DFT results

r2SCAN gives a neutral Va$_\text{Mo}$ center (site 2 of 3) in Al$_{10}$CuNiMo$_{4}$ (Pmmm, #47) (32 atoms per supercell) a mean radial displacement of the defect's first coordination shell (positive outward) of -0.061 Å and a largest displacement of a host atom of 0.157 Å. r2SCAN predicts that a neutral Ni$_\text{Nb}$ center (14-fold site) in Ni$_{2}$Nb$_{3}$ (I4/mmm, #139) (25 atoms per supercell) has a mean radial displacement of the defect's first coordination shell (positive outward) of -0.024 Å and a largest displacement of a host atom of 0.039 Å. HSE06 gives a neutral Va$_\text{Zr}$ center (site 2 of 2) in TiZr$_{2}$GeO$_{8}$ (Cmm2, #35) (24 atoms per supercell) a mean radial displacement of the defect's first coordination shell (positive outward) of 0.184 Å and a largest displacement of a host atom of 0.626 Å. r2SCAN+D3(BJ) gives a neutral Va$_\text{Hf}$ center in SnHfS$_{4}$ (C2/m, #12) (36 atoms per supercell) a mean radial displacement of the defect's first coordination shell (positive outward) of -0.339 Å and a largest displacement of a host atom of 0.912 Å.